1. tetragonal BaNaSeF in P4/nmm: PBEsol m_h* (harmonic average over directions) 0.878 m0, modulus of rigidity (Hill average) 21.18 GPa, Young's modulus E in the Hill approximation 54.00 GPa, elastic constant C11 77.17 GPa, elastic constant C12 18.38 GPa
2. monoclinic Sc3CoRh2Pt6 in C2/m: BEEF-vdW net magnetization 0.18 μB per atom
3. trigonal SnPt2S2Se4 in P3m1, +1.2% uniaxial strain along [1-100]: vdW-DF near-Fermi-level density of states (DOS, window half-width ≈ 0.2 eV) 0.111 states/eV per atom
4. monoclinic FeAlO4 in P21/c, on the lattice of RuAlO4: r2SCAN net magnetization 0.51 μB per atom
5. gamma-GaSe, +2.4% uniaxial strain along [1-100], other dimensions held: PET-OMat-S+D3(BJ) (machine-learned potential) strain energy per atom 3.922 meV atom⁻¹, uniaxial stress (+ tensile, − compressive) 2.088 GPa
6. orthorhombic V3SeS in Cmcm: rev-vdW-DF2 E_f -0.69 eV/atom
7. orthorhombic Ti3TaC3 in Cmcm: SOGGA atomic volume 11.3 Å^3/atom
8. orthorhombic TaW5Mo in Fmm2: MACE-MPA-0 (machine-learned potential) E_f -0.03 eV/atom